Computed values

compound	symmetry	case	method	average electron effective mass [mₑ]
GeSn5N8	F-43m	+3% uniaxial strain along [001], other dimensions held	r²SCAN	0.10
CdSnSiGeO7	P1	-	r²SCAN	0.32
NaTaO3	R-3	-	GLLB-SC	2.87
Ge7Si9	Pm	-	PBEsol	0.24
Al2B2N3As	P-6m2	-	rev-vdW-DF2	0.16
Cs2ClBr	R-3m	-	PBEsol+D3(BJ)	0.37
SnSi4C5	R3m	-	PW91	0.39
Ba2YCu5S6	C2/m	(100) in-plane biaxial strain of +1.5%	PBE	0.58